With r2SCAN+rVV10, we obtain for the reaction Ru(PhEt)* + H2 → RuH(PhEt)* + H* (with that H on an atom that held the fragment) on amorphous MoO3 with 4.1 OH per nm² (a model of molybdenum's native oxide), carrying the product of Ru(PhEt)(Et-chd) → Ru(PhEt)* + Et-chd (1.46 nm² cell) (remark: not checked against measurements; a lower path may exist; a structure isn't fully relaxed; from a constrained structure, not a true saddle; includes a rearrangement of the surface; its electronic state is in doubt; one patch of a glass that a learned potential made; the precursor's own reaction is doubtful) an E_a from the adsorbed state of 1.05 eV. With r2SCAN+rVV10, we obtain for the reaction C6H17N2Si* → CH2* + C5H15N2Si* at a full inhibitor layer of bis(dimethylamino)dimethylsilane (bound by SiMe2(NMe2)2 → SiC6H17N2* + ½ H2; 2.0 per nm²) on clean Mo(110) (1.54 nm² supercell) (remark: this method missed its lab check on layers' densities and losses; the products may lie far above their lowest places) an energy change of reaction, with the products still adsorbed of -0.36 eV. Calculations on the reaction Ta(NtBu)(NMe2)3 → C10H26N4Ta* + H* (by C-H scission; Ta(NtBu)(NMe2)3 = (tert-butylimido)tris(dimethylamido)tantalum) on bare Cu(111) (1.48 nm² cell) with RPBE//r2SCAN+rVV10 (remark: not checked against measurements) yield a reaction energy with the products still adsorbed and the surface annealed, referenced to the separated reactants of 2.18 eV. Calculations on the reaction HfCp(NMe2)3 → Hf(C5H5)(NMe2)2* + NMe2* (HfCp(NMe2)3 = (cyclopentadienyl)tris(dimethylamido)hafnium) on amorphous HfO2 with no terminating surface groups (1.19 nm² supercell) with r2SCAN+rVV10 (remark: this method missed its lab check on barriers; one patch of a glass that a learned potential made) yield a ΔE‡ relative to the separated reactants of -2.85 eV. Calculations on the reaction hexyne → C6H10* (in which the surface's O-H bond parts; hexyne = 3-hexyne) on amorphous RuO2 film on Ru(0001) bearing 3.8 OH/nm² (model of the native oxide on Ru) (1.57 nm² supercell) with RPBE//r2SCAN+rVV10 (remark: r2SCAN+rVV10 missed its lab check on barriers; its electronic state is in doubt; one patch of a glass that a learned potential made; the saddle covers only part of the step) yield an E_a from the adsorbed state of 0.26 eV and a ΔE‡ relative to the separated reactants of 0.94 eV. With rev-vdW-DF2//r2SCAN+rVV10, we obtain for the reaction MoO2Cl2 → MoO2Cl* + Cl* at a full inhibitor layer of aniline (bound by aniline + OH* → C6H6N* + H2O; 3.6 per nm²) on wurtzite-structure (B4) CoO(0001) with 5.7 bridging OH per nm², standing in for the native oxide of cobalt (1.40 nm² supercell) (remark: not checked against measurements; a higher saddle may lie on the way; from a constrained structure, not a true saddle; this method nearly closes the oxide's gap) a ΔE‡ relative to the separated reactants of -1.67 eV, an E_a from the adsorbed state of 0.20 eV and a shift of the transition-state energy by the inhibitor, inhibited less uninhibited surface, each at its best site of 0.40 eV. Calculations on the reaction N-H* + Hf(MeCp)2Me(OMe) → N-Hf(MeCp)2Me* + MeOH (Hf(MeCp)2Me(OMe) = methoxo(methyl)bis(methylcyclopentadienyl)hafnium) on Si3N4 (amorphous, 4.3 F and 4.3 NH per nm² of surface) (1.16 nm² slab cell, gas phase at 10 Pa) with transition-state theory on rev-vdW-DF2//r2SCAN+rVV10 (remark: this method missed its lab check on sticking probabilities; its edge-sharing tetrahedra may be unusually reactive; one patch of a glass that a learned potential made; the slab has a lower form; with estimated vibrations) yield a log10 of net reaction events per site per second at 150 °C, disregarding competing reactions of -7.4, a log10 of net reaction events per site per second at 250 °C, disregarding competing reactions of -6.7, a log10 of net reaction events per site per second at 350 °C, disregarding competing reactions of -6.2 and a log10 of net reaction events per site per second at 450 °C, disregarding competing reactions of -5.9. With transition-state theory on r2SCAN+rVV10, we obtain for the reaction Mo(CO)5* + H2 → Mo(CO)5(H2) (which leaves the surface) on methylated amorphous SiO2 (a model of SiOCH), with 2.8 Si-CH3 and 1.4 OH per nm², carrying the product of Mo(CO)6 → Mo(CO)5* + CO (1.45 nm² slab cell, gas phase at 10 Pa) (remark: not checked against measurements; one patch of a glass that a learned potential made; the slab may have a lower form) an activation energy for reaction out of the adsorbed state from the Arrhenius equation at 250 °C of 0.48 eV, a log10 of the prefactor of the reaction from the adsorbed state in s⁻¹ at 250 °C of 11.8, a lg(k/s⁻¹) for the reaction starting from the adsorbed state, 250 °C of 7.1, a log10(k_rev/s⁻¹) at 250 °C of 9.4 and a log10 of the reaction probability at 250 °C of -5.5. With rev-vdW-DF2//r2SCAN+rVV10, we obtain for the reaction MoCl5 → MoCl5* (between the inhibitors) at a full inhibitor layer of benzenethiol (bound by PhSH → C6H5S* + ½ H2; 2.8 per nm²) on clean TiN(100) (1.78 nm² supercell) (remark: not checked against measurements; a lower path may exist; the inhibitors move aside, over an unknown barrier; the top may be a constrained point on the way into the layer) a ΔE‡ relative to the separated reactants of -0.53 eV and an E_a from the adsorbed state of 1.92 eV. With transition-state theory on rev-vdW-DF2//r2SCAN+rVV10, we obtain for the reaction Ru(EtCp)2 → C14H17Ru* + H* (by C-H scission, on the surface's metal atoms; Ru(EtCp)2 = bis(ethylcyclopentadienyl)ruthenium) at a full inhibitor layer of (dimethylamino)trimethylsilane (bound by SiMe3(NMe2) → SiC5H14N* + ½ H2; 2.0 per nm²) on bare W2N(001) with the tetragonal β-Mo2N structure (1.46 nm² slab cell, gas phase at 10 Pa) (remark: not checked against measurements; its electronic state is in doubt; the slab has a lower form; the top may be a constrained point on the way into the layer; with estimated vibrations) an activation energy for reaction out of the adsorbed state from the Arrhenius equation at 250 °C of 1.39 eV, a lg(k/s⁻¹) for the reaction starting from the adsorbed state, 250 °C of -1.6, a log10(k_rev/s⁻¹) at 250 °C of 9.2 and a log10 of the reaction probability at 250 °C of -12.2. With transition-state theory on r2SCAN+rVV10, we obtain for tetrakis(dimethylamido)hafnium adsorbed on a full inhibitor layer of 1-octanethiol (bound by OctSH → C8H17S* + ½ H2; 5.7 per nm²), less one molecule per cell, on clean Ru(0001) (1.57 nm² slab cell, gas phase at 10 Pa) (remark: not checked against measurements; the reference layer relaxed to a lower form; with estimated vibrations) a log10 θ_eq of the intact molecule at 250 °C, neglecting reactions of -10.1. With r2SCAN+rVV10, we obtain for the reaction RuCp2 → C10H9Ru* + H* (by C-H scission; RuCp2 = bis(cyclopentadienyl)ruthenium) on bare WC(0001), W termination (0.88 nm² supercell) (remark: this method missed its lab check on barriers; the saddle may be that of another motion) a ΔE‡ relative to the separated reactants of -1.88 eV. Calculations on the reaction MoCl5 → MoCl4* + Cl* at a full inhibitor layer of pinacolborane (bound by HBpin → BC6H12O2* + ½ H2; 2.7 per nm²), less one molecule per cell, on bare W(110) (1.48 nm² cell) with rev-vdW-DF2//r2SCAN+rVV10 (remark: not checked against measurements; other bonds change too) yield a reaction energy to the adsorbed products, relative to the separated reactants of -7.09 eV. With transition-state theory on HSE06-D3(BJ)//r2SCAN+rVV10, we obtain for the reaction Ru(PhEt)(Et-chd) → Ru(PhEt)* + Et-chd (Ru(PhEt)(Et-chd) = (1-ethyl-1,4-cyclohexadiene)(ethylbenzene)ruthenium) on Si(100)-(2×1), with one Cl on each dimer atom (1.18 nm² cell, gas at 10 Pa) (remark: not checked against measurements) an Arrhenius-form activation energy for release of the gaseous product from the surface at 250 °C of 0.47 eV and a log10 of the rate coefficient for desorption of the gaseous product in s⁻¹ at 250 °C of 12.0. With transition-state theory on rev-vdW-DF2//r2SCAN+rVV10, we obtain for the reaction Hf(NMe2)4 → C8H23HfN4* + H* (by C-H scission; Hf(NMe2)4 = tetrakis(dimethylamido)hafnium) at a full inhibitor layer of 3-hexyne (bound by hexyne → C6H9* + H*; 2.6 per nm²), less one molecule per cell, on bare C54-phase TiSi2(001) (1.57 nm² slab cell, gas phase at 10 Pa) (remark: not checked against measurements; assumes that the H is carried off; from a constrained structure, not a true saddle; the slab has a lower form; with estimated vibrations) a log10 of net reaction events per site per second at 150 °C, disregarding competing reactions of -1.3, a log10 of net reaction events per site per second at 250 °C, disregarding competing reactions of -2.2 and a log10 of net reaction events per site per second at 350 °C, disregarding competing reactions of -3.0. Calculations on the initial uptake of (tert-butylimido)tris(dimethylamido)tantalum with no inhibitor on bare Cu(111) versus methylated amorphous SiO2 (a model of SiOCH), with 2.8 Si-CH3 and 1.4 OH per nm² (precursor at 10 Pa) with transition-state theory on rev-vdW-DF2//r2SCAN+rVV10 (no better than guessing on published processes) (remark: this method missed its lab check on sticking probabilities; first steps on ideal surfaces, not a film's selectivity; one patch of a glass that a learned potential made; the limits are for a further step that takes 1 s or no time; the slab may have a lower form; this approach missed its lab check on selectivity; uptake on Cu(111) may be too high; uptake on SiOCH may be too high) yield a lower bound on log10 of the ratio of uptake rates, Cu(111) to SiOCH, at 150 °C of -2.6, a lower bound on log10 of the ratio of uptake rates, Cu(111) to SiOCH, at 250 °C of -3.8, an upper limit of log10(R_Cu(111)/R_SiOCH) for uptake at 150 °C of -1.0 and an upper limit of log10(R_Cu(111)/R_SiOCH) for uptake at 250 °C of -2.5. With transition-state theory on rev-vdW-DF2//r2SCAN+rVV10, we obtain for (1-ethyl-1,4-cyclohexadiene)(ethylbenzene)ruthenium adsorbed on bare Co(0001) (1.47 nm² cell) (remark: this method missed its lab check on desorption; the adsorbed molecule has a nearly broken bond) an Arrhenius activation energy for molecular desorption (250 °C) of 1.96 eV, a common logarithm of k_des in s⁻¹ for the molecularly adsorbed species leaving intact at 150 °C of -4.9, a common logarithm of k_des in s⁻¹ for the molecularly adsorbed species leaving intact at 250 °C of -0.4, a common logarithm of k_des in s⁻¹ for the molecularly adsorbed species leaving intact at 350 °C of 2.6 and a common logarithm of k_des in s⁻¹ for the molecularly adsorbed species leaving intact at 450 °C of 4.7. With transition-state theory on HSE06-D3(BJ)//r2SCAN+rVV10, we obtain for the reaction Si-H* + SiCl4 → Si-Cl* + SiHCl3 on hydrogen-passivated Si0.5Ge0.5(100)-(2×1) surface with a single H on every dimer atom (1.22 nm² slab cell, gas phase at 10 Pa) (remark: r2SCAN+rVV10 missed its lab check on sticking probabilities; one random arrangement of the alloy; with estimated vibrations) a log10 of net reaction events per site per second at 150 °C, disregarding competing reactions of -12.8, a log10 of net reaction events per site per second at 250 °C, disregarding competing reactions of -10.3, a log10 of net reaction events per site per second at 350 °C, disregarding competing reactions of -8.6 and a log10 of net reaction events per site per second at 450 °C, disregarding competing reactions of -7.3. Calculations on the reaction HfCp(NMe2)3 → C11H22HfN3* + H* (by C-H scission; HfCp(NMe2)3 = (cyclopentadienyl)tris(dimethylamido)hafnium) on bare (010) surface plane of NiSi (Pnma indexing, shortest cell edge along b) (1.13 nm² supercell) with r2SCAN+rVV10 (remark: not checked against measurements; the slab has a lower form) yield a reaction energy to the adsorbed products, relative to the separated reactants of -1.67 eV. Calculations on (1-ethyl-1,4-cyclohexadiene)(ethylbenzene)ruthenium adsorbed on (0001)-oriented 4H-SiC whose topmost Si atoms each carry one OH (0.98 nm² supercell) with transition-state theory on r2SCAN+rVV10 (remark: not checked against measurements; crowded by its periodic images; on the hexagonally stacked one of this polytype's two terraces) yield an Arrhenius activation energy for molecular desorption (250 °C) of 0.79 eV, a log10 of the desorption prefactor of the molecularly adsorbed species in s⁻¹ at 250 °C of 18.1, a common logarithm of k_des in s⁻¹ for the molecularly adsorbed species leaving intact at 150 °C of 8.7, a common logarithm of k_des in s⁻¹ for the molecularly adsorbed species leaving intact at 250 °C of 10.5, a common logarithm of k_des in s⁻¹ for the molecularly adsorbed species leaving intact at 350 °C of 11.7 and a common logarithm of k_des in s⁻¹ for the molecularly adsorbed species leaving intact at 450 °C of 12.5. Calculations on the reaction HfCp(NMe2)3 → Hf(C5H5)(NMe2)2* + NMe2* (HfCp(NMe2)3 = (cyclopentadienyl)tris(dimethylamido)hafnium) on clean TiC(100) (1.21 nm² supercell) with rev-vdW-DF2//r2SCAN+rVV10 (remark: not checked against measurements) yield a reaction energy to the adsorbed products, relative to the separated reactants of -1.72 eV. Calculations on tricarbonyl(2,3-dimethylbutadiene)ruthenium adsorbed on OH-terminated wurtzite ZnO(0001) with a bridging hydroxyl density of 5.6 nm⁻² (1.08 nm² supercell) with HSE06-D3(BJ)//r2SCAN+rVV10 (remark: not checked against measurements; a lower, reacted state exists; the polar slab has an unscreened field) yield an E_ads of the molecule (negative = bound) of -0.87 eV. With transition-state theory on r2SCAN+rVV10 (no better than guessing on published processes), we obtain for the initial uptake of MoCl5 with no inhibitor on bare Mo(110) versus α-cristobalite SiO2(101) with 4.9 OCH3 per nm² (P_prec = 10 Pa) (remark: this method missed its lab check on sticking probabilities; first steps on ideal surfaces, not a film's selectivity; the limits are for a further step that takes 1 s or no time; this approach missed its lab check on selectivity; uptake on Mo(110) may be too high; uptake on methoxylated cristobalite may be too low) a lower limit of log10 of the uptake rate on Mo(110) over that on methoxylated cristobalite (250 °C) of 11.1, a lower limit of log10 of the uptake rate on Mo(110) over that on methoxylated cristobalite (400 °C) of 10.0, a lower limit of log10 of the uptake rate on Mo(110) over that on methoxylated cristobalite (550 °C) of 9.2, a upper limit of log10 of the uptake rate on Mo(110) over that on methoxylated cristobalite (250 °C) of 29.3, a upper limit of log10 of the uptake rate on Mo(110) over that on methoxylated cristobalite (400 °C) of 27.1 and a upper limit of log10 of the uptake rate on Mo(110) over that on methoxylated cristobalite (550 °C) of 25.6. Calculations on (1-ethyl-1,4-cyclohexadiene)(ethylbenzene)ruthenium adsorbed on amorphous Al2O3 with 7.2 F per nm² (1.11 nm² cell) with transition-state theory on HSE06-D3(BJ)//r2SCAN+rVV10 (remark: not checked against measurements; one patch of a glass that a learned potential made; the slab has a lower form) yield an Arrhenius activation energy for molecular desorption (250 °C) of 1.45 eV, a common logarithm of k_des in s⁻¹ for the molecularly adsorbed species leaving intact at 150 °C of 1.7, a common logarithm of k_des in s⁻¹ for the molecularly adsorbed species leaving intact at 250 °C of 5.0, a common logarithm of k_des in s⁻¹ for the molecularly adsorbed species leaving intact at 350 °C of 7.2 and a common logarithm of k_des in s⁻¹ for the molecularly adsorbed species leaving intact at 450 °C of 8.8.